Calculated properties

Q: What does r²SCAN+rVV10 give for TlCu2TaTe4 (#40)?
A: The formation energy is -0.28 eV/atom.

Task: estimate the vdW-DF-cx result for Mg4Ge (P4/nmm).
Answer: formation energy -0.12 eV/atom

Task: estimate the r²SCAN result for LiBiSiS4 (P4/nnc).
Answer: formation energy -0.78 eV/atom

Q: What does HSE give for CdZnGe2As4 (#82)?
A: The formation energy is -0.17 eV/atom.

Task: estimate the r²SCAN result for ordered CsGe0.75Si0.25 (#218).
Answer: formation energy -0.28 eV/atom

Task: estimate the r²SCAN result for ordered Sn1.5Ge0.5O3 (#146).
Answer: formation energy -1.62 eV/atom

Q: What does r²SCAN give for Be12SiB6 (Cm)?
A: The formation energy is -0.02 eV/atom.

Task: estimate the r²SCAN+D4 result for Sb4O5F2 (#14).
Answer: formation energy -1.67 eV/atom